[ωB97M-V//ωB97X-D3(BJ)] gaseous CHF2CF2CH2F, name: 1,1,2,2,3-pentafluoropropane (remark: not checked against measurements; spin-contaminated; not a one-electron transition, so may not be a spectrum's first strong band; the ion is at best metastable): vertical electron detachment energy of the weakly bound anionic fragment complex = 4.95 eV
[B2GP-PLYP-D3(BJ)//ωB97X-D3(BJ)] gaseous PdCp, name: (cyclopentadienyl)palladium (remark: not checked against measurements): vertical detachment energy (VDE) of the structurally rearranged anion = 1.87 eV
[B2GP-PLYP-D3(BJ)//ωB97X-D3(BJ)] gaseous MoCl2(CO), name: carbonyldichloromolybdenum (remark: not checked against measurements): anion VDE = 2.76 eV
[r2SCAN-D4//ωB97X-D3(BJ)] gaseous IrCl2(OH), name: dichloro(hydroxo)iridium (remark: not checked against measurements): anion VDE = 2.96 eV
[ωB97M-V//ωB97X-D3(BJ)] gaseous Ta(NtBu)Br, name: bromo(tert-butylimido)tantalum (remark: not checked against measurements; spin-contaminated): anion VDE = 1.96 eV
[B2GP-PLYP-D3(BJ)//ωB97X-D3(BJ)] gaseous MoOCl(NEt2), name: chloro(diethylamido)oxomolybdenum (remark: not checked against measurements): anion VDE = 1.32 eV
[PBE0-D3(BJ)//ωB97X-D3(BJ)] gaseous Zr(MeCp), name: (methylcyclopentadienyl)zirconium (remark: not checked against measurements): anion VDE = 0.60 eV
[B2GP-PLYP-D3(BJ)//ωB97X-D3(BJ)] gaseous IrCp(OH2), name: aqua(cyclopentadienyl)iridium (remark: not checked against measurements): vertical electron detachment energy of the weakly bound anionic fragment complex = 1.62 eV
[B2GP-PLYP-D3(BJ)//ωB97X-D3(BJ)] gaseous FeH, name: iron monohydride (remark: not checked against measurements; spin-contaminated; an electronic state is unsure): anion VDE = 0.89 eV
[ωB97M-V//ωB97X-D3(BJ)] gaseous CF3OCHF2, name: difluoromethyl trifluoromethyl ether (remark: not checked against measurements; unsure, as CCSD(T) disagrees; spin-contaminated): vertical electron detachment energy of the weakly bound anionic fragment complex = 5.29 eV
[B2GP-PLYP-D3(BJ)//ωB97X-D3(BJ)] gaseous BCl2(OSiMe3), name: dichloro(trimethylsiloxy)borane (remark: not checked against measurements; the ion is at best metastable): anion VDE = 1.51 eV
[CCSD(T)//ωB97X-D3(BJ)] gaseous ZrCl(NH2)3, name: triamidochlorozirconium (remark: not checked against measurements; the ion is at best metastable): anion VDE = 0.95 eV